First-principles data

Task: estimate the transition-state theory on PBEsol with r2SCAN+rVV10's prefactor result for a single Mo adatom on one layer of pseudomorphic Zn on Cu(100) (remark: not checked against measurements; the adatom is metastable, as it's lower once it enters or rearranges the surface; the adatom is partly embedded, or the surface buckles under it; the added element's arrangement is assumed).
Answer: hop frequency per pathway in the easiest direction at 25 °C 170000 s⁻¹, hop frequency per pathway in the easiest direction at 100 °C 4.5e+06 s⁻¹, hop frequency per pathway in the easiest direction at 250 °C 1.9e+08 s⁻¹ and hop frequency per pathway in the easiest direction at 400 °C 1.5e+09 s⁻¹